- CdZn3Te4 (P-43m): DFT (LDA) computed bandgap energy 0.89 eV